Sc6OsTe2 (space group P-62m), bromine incorporated on the tellurium sublattice, 1-in-6 replacement by SG4 -> electronic DOS in a window of about ±0.4 eV centered on the Fermi energy 0.968 states/eV per atom